Calculated properties

[PBEsol] MnAuCoNi5 in #47: volume = 11.5 Å³ per atom